Simulation summary

At the HSE06 level, a nearest-neighbor F_{O}–Nb_{Hf} pair in baddeleyite-type hafnia shows a binding energy (positive if they attract) (Fermi level at the host's own trapped hole's level) of -0.34 eV, a binding energy (positive if they attract) (Fermi level at mid-gap) of -0.34 eV and a binding energy (positive if they attract) (between neutral defects) of 1.46 eV.